Computed values

Calculations on the band of the bend of OH bonded to Si (mixed with the Si-O stretch of OH bonded to Si; motion of the slab's own bonds; the lower in wavenumber of 2 such; one mode per cell) at the reacting site before the step Hf-O-H* + ZnEt2 → Hf-O-ZnEt* + C2H6 (earlier: HfCl4 binds at O-H and loses Cl as HCl, then H2O replaces the grafted group's Cl with OH, releasing HCl (three times)) on α-cristobalite SiO₂(101) surface with 4.9 single silanol groups per nm² (computational cell 1.6 nm² in area) with GGA-PBEsol (remark: such values missed their lab check in r2SCAN+rVV10) yield a harmonic vibrational wavenumber ν̃ of 886 cm-1.